DFT results

| formula | space group | system | method | remark | E_f [eV] |
|---|---|---|---|---|---|
| tetragonal LuSH | #129 | neutral native H interstitial, 24-site supercell, all Δμ = 0 relative to the elemental phases | PET-OMat-S+D3(BJ) (machine-learned potential) | doubtful: the cell, or its vacuum, may be too small for this result | 1.62 |